- corundum-type divanadium trioxide, at a pressure of 9 GPa: PBEsol+DMFT largest lasting moment of a d shell in the paramagnet 1.503 μB, largest instantaneous moment of a d shell 2.019 μB, mass enhancement of the quasiparticles 4.312
- MgCuZn₂O₄ [I4̄2m, tetragonal]: PBEsol+DMFT largest lasting moment of a d shell in the paramagnet 0.945 μB, largest instantaneous moment of a d shell 0.976 μB